Simulation summary

| crystal | symmetry | case | method | remark | result |
|---|---|---|---|---|---|
| trigonal Ta3Si5C8 | P3m1 | - | vdW-DF2 | doubtful: it includes the strain energy of another functional's geometry | E_form -0.01 eV atom⁻¹ |
| Cs2AgRhCl6 | Fm-3m | - | rSCAN | - | median optical transition energy 4.837 eV |
| Al2SSe2 | Cc | -1% uniaxial strain along [001] | GGA-PBEsol | - | average electron effective mass 0.22 m0 |
| tetragonal Na2ZnSiSe4 | I-4 | at 6 GPa | r²SCAN | - | reciprocal of the direction-averaged inverse hole effective mass 0.493 m0 |